DFT results

Within HSE06, NpAg2I8 (space group C2/m, monoclinic) is found to have a calculated smallest valence-to-conduction band separation at the same k-point of 1.80 eV.
Within HSE06, PbAgRbCl6 (space group P312, trigonal) is found to have a calculated smallest valence-to-conduction band separation at the same k-point of 1.73 eV, a calculated band-gap energy (incl. SOC) of 1.68 eV and a calculated direct gap Eg,dir with spin-orbit coupling included of 1.73 eV.
scheelite-type TcAgO4 was studied in GW (G₀W₀@r2SCAN), where its calculated smallest valence-to-conduction band separation at the same k-point equals 3.22 eV, its Z_VBM equals 0.70, its renormalisation factor Z at the conduction-band minimum equals 0.75, its calculated band-gap energy (incl. SOC) equals 2.98 eV and its calculated direct gap Eg,dir with spin-orbit coupling included equals 3.14 eV.
Within r2SCAN, AlEuB3O7 (space group Cmme, orthorhombic) is found to have a calculated smallest valence-to-conduction band separation at the same k-point of 0.34 eV.
Within r2SCAN+U+rVV10, CrO5P (space group P-1, triclinic) is found to have a calculated smallest valence-to-conduction band separation at the same k-point of 0.37 eV.
Within HSE06, Mn2Fe3SnP6O24 (space group P1, triclinic) is found to have a calculated smallest valence-to-conduction band separation at the same k-point of 0.69 eV.
CsRb2SbCl6 (space group R3) was studied in r2SCAN+rVV10, where its calculated smallest valence-to-conduction band separation at the same k-point equals 3.96 eV and its calculated band-gap energy (incl. SOC) equals 3.66 eV.
HfLi2K2S4 (space group C2/m, monoclinic) was studied in HSE06, where its calculated smallest valence-to-conduction band separation at the same k-point equals 2.42 eV, its calculated band-gap energy (incl. SOC) equals 2.42 eV and its calculated direct gap Eg,dir with spin-orbit coupling included equals 2.42 eV.